DFT results

| crystal | symmetry | system | method | remark | result |
|---|---|---|---|---|---|
| gas-phase reaction P(iPr)3 → PH(iPr)2 + propene | - | - | ωB97M-V//PBE0-D3(BJ) | not checked against measurements | single-step barrier height in enthalpy at 298 K 302.2 kJ/mol; one-step activation free energy at 298 K and 1 bar 301 kJ/mol; one-step activation free energy at 500 K and 1 bar 300 kJ/mol; one-step activation free energy at 700 K and 1 bar 300 kJ/mol |
| the gas-phase reaction V(OtBu)4 → V(OtBu)3 + OtBu | - | - | ωB97M(2)//PBE0-D3(BJ) | not checked against measurements | DH_298 (bond dissociation enthalpy) 378.8 kJ/mol |
| substitutional W on the Al site at the Σ3 (111)[1-10] symmetric tilt grain boundary of CsCl-type IrAl | - | area per solute atom of 0.62 nm² | r2SCAN | not checked against measurements; the fracture surfaces are metastable | ΔW_sep per solute atom (Rice-Wang), as-cleaved solute site, negative for embrittlement 1.66 eV; work of separation with solute minus that without, per area (solute not moved to another surface site after cleavage) 0.43 J/m^2; as-cleaved fracture-surface segregation energy relative to substitutional solute in bulk IrAl (negative = attractive) -1.32 eV |
| antipolar orthorhombic (Pbca) ZrO2 with Ge on 6.25% of the cation sites | - | clamped to the polar phase's (001) plane at +3% biaxial strain, in its own lowest orientation, one quasi-random Zr30Ge2O64 cell | r2SCAN+rVV10 | - | average volume per cation 34.65 Å3; half the trace of the in-plane stress tensor (tensile positive) 10.8 GPa |
| the reaction cyclo[C(CHCH)CHCHCHCH]* + O* → cyclo[C(CHC)CHCHCHCH]* + OH* on Ru(10-11) | - | - | harmonic transition-state theory on rev-vdW-DF2 | this method missed its lab check on barriers | 200 °C forward rate constant per site at unit coverages, log10(k/s⁻¹) -0.2; 300 °C forward rate constant per site at unit coverages, log10(k/s⁻¹) 2.2; 400 °C forward rate constant per site at unit coverages, log10(k/s⁻¹) 3.8; 300 °C reverse rate constant per site at unit coverages, log10(k/s⁻¹) 3.4 |
| low-density a-InGaZnO4 model with ρ = 4.75 g·cm⁻³ | - | O atom (bonded to 2 In, 1 Ga and 1 Zn; 2.77 Å from the defect) at an O vacancy holding one H (charge +1; as H on metal; the missing O was bonded to 2 In and 1 Zn; nearest metals In at 1.7 Å, In at 2.4 Å, Ga at 3.1 Å, Zn at 3.3 Å and In at 3.6 Å) | r2SCAN | not checked against measurements; a learned potential made the glass; without the cell's charged background, about 0.2 eV higher per unit of positive charge; with the core hole its sign may differ | initial-state chemical shift of the O 1s binding energy from its mean in the defect-free film 0.05 eV; initial-state contribution to the O 1s binding energy shift, referenced to the same atom with no defect present 0.02 eV |
| free-standing (10-11) film of 4 cation layers cut from hexagonal (P-3m1) La2O3 | - | orientation given in the axes of a 3.9 × 3.9 × 6.1 Å cell, both faces clean | r2SCAN+rVV10 | not checked against measurements | diagonal component of the surface stress tensor along the 3.93 Å cell edge (tension positive) -3.55 N/m; surface stress τ transverse to the 3.93 Å unit-cell edge (τ > 0 tensile) 1.02 N/m; absolute shear surface stress along the 3.93 Å lattice vector 0.01 N/m |
| adsorbate-free Mo(110) | - | band of the S-C stretch of CH2 bonded to C and S (mixed with the skeletal bend at Mo bonded to 10 Mo and S; one mode per cell) at the reacting site after the step EtSH → SEt* + H* (EtSH dissociates at a bond to H), 1.1 nm² per periodic cell | PBEsol | such values missed their lab check in r2SCAN+rVV10; the product may have lower forms | harmonic frequency 609 cm⁻¹ |
| Re(0001) at a terrace loading of 1.0 F/nm² | - | etch step *ReO3 + *F → ReO3F(g) (the Re is an adatom, and takes F from the terrace), 1.05 nm² slab cell | transition-state theory on r2SCAN+rVV10 | not checked against measurements; the products lie above the transition state | log10[k(25 °C)/s⁻¹] for crossing the barrier -3.7; log10[k(250 °C)/s⁻¹] for crossing the barrier 3.5; log10[k(600 °C)/s⁻¹] for crossing the barrier 7.3 |
| clean GaN(0001) surface with gallium adatoms in a (2×2) arrangement | - | reaction N2H4(g) → N2H3* + H* (dissociative adsorption; N2H3 goes to the Ga rest atom and H to the Ga adatom) at an adatom and the nearest rest atom (bare Ga and bare Ga), in-plane supercell area 1.05 nm² | RPBE//r2SCAN+rVV10 | r2SCAN+rVV10 missed its lab check on barriers | ΔE‡ (from the adsorbed state) 1.09 eV; apparent activation energy (TS relative to the separated reactants) 0.18 eV; activation energy for the back reaction 0.59 eV |
| HF-mediated Si–N bond cleavage in the Si(NH2)2F-NHSiH3 cluster model of SiN_x in water | - | with 2 extra explicit water molecules and 1 M etchant, via an associative route | ωB97M-V/SMD//B3LYP-D4 | this method missed its lab check; the change with temperature is unreliable; probably overstates the barrier, as another protonated group would leave first; ωB97M-V's Si-N barriers are far below those from measured etch rates | maximum Gibbs energy rise from the reactants or any minimum to a later transition state at 80 °C 61.6 kJ/mol; lg(k/s⁻¹) per bond from Eyring theory at 80 °C and c(etchant) = 1 mol/L 3.8 |
| cubic cobalt metal (Co) | Fm-3m | isolated 2.2 nm thick (111) slab, 11-monolayer film, J ∥ [1-21], 300 K | RPBE on rescaled PBEsol geometries | not checked against measurements | ballistic-limit G/W 34.3 G₀/nm; ballistic conductance per unit cross-sectional area 1.18 ×10¹⁵ S/m²; ballistic conductance per unit area relative to bulk 0.738; relative conductivity σ/σ_bulk (constant-τ approximation, same τ for both) 0.791; majority-spin fraction of the ballistic conductance 41 % |
| alpha-cristobalite SiO2 (101) surface, single silanol coverage 4.9 /nm² | - | reaction O-Zr(C5H5)(NMe2)2* + H2O + H2O → O-Zr(C5H5)(NMe2)(OH)* + HNMe2 + H2O (co-reactant's ligand exchange; following O-H* + ZrCp(NMe2)3 → O-Zr(C5H5)(NMe2)2* + HNMe2; the grafted Zr is bonded to one O of the surface), in-plane supercell area 1.63 nm² | RPBE//r2SCAN+rVV10 | r2SCAN+rVV10 missed its lab check on barriers; a higher saddle may lie on the way | ΔE‡ (from the adsorbed state) 1.04 eV; apparent activation energy (TS relative to the separated reactants) 0.56 eV; reverse barrier from the adsorbed products 0.90 eV; overall activation energy, largest rise from any state to a later one, with desorption included 1.04 eV |
| single interstitial Al atom in a-Ru50Zr50 | - | initially placed in the largest voids and relaxed, averaged over sites | r2SCAN | a learned potential made the glass | Bader effective charge of Al at its stable site, positive for electron loss 0.87 e; atomic volume of Al at its relaxed site from Bader analysis 11.8 Å3; atomic magnetic moment of Al at a local energy minimum 0.0 μ_B; separation of the aluminum atom from its closest neighbor in the relaxed state 2.53 Å |
| polar orthorhombic (Pca21) HfO2 with Ce on 12.5% of the cation sites | - | (111) film at 0% biaxial strain, one quasi-random Hf28Ce4O64 cell, single domain, axis 1 the long one and 3 along the polarization as counted from fluorite | r2SCAN+rVV10 | not checked against measurements | d33,f along the film normal -2.17 pm/V |
| aqueous cleavage of the Si-N bond of Si(SiH3)(NH2)2-NHSiH3 (a cluster model of silicon-rich nitride) by F⁻ | - | with 3 extra explicit water molecules and 1 M etchant, via an associative route | DLPNO-CCSD(T)/CBS//B3LYP-D4 plus ωB97M-V/SMD solvation | this method missed its lab check; the vibrations don't confirm a saddle; ωB97M-V's Si-N barriers are far below those from measured etch rates | maximum Gibbs energy rise from the reactants or any minimum to a later transition state at 25 °C 84.4 kJ/mol; lg(k/s⁻¹) per bond from Eyring theory at 25 °C and c(etchant) = 1 mol/L -2.0 |